Calculated properties

| Compound | Symmetry | System | Theory | Cell volume per atom [A^3/atom] |
|---|---|---|---|---|
| Cu4 Si4 Sr1 Zr1 | P4mm | - | DFT (PBE) | 16.0 |
| Ag2 O2 Zn1 | P2_1/c | -1% biaxial strain parallel to (100) | PET-OMat-S (machine-learned potential) | 14.9 |